Q: What does PBE+U give for sodium lithium chromium oxide (NaLiCrO4) in #63 (remark: doubtful: it includes the strain energy of another functional's geometry)?
A: The energy of mixing from Na2CrO4 and Li2CrO4 in the Cmcm structure is -5.497 meV/atom.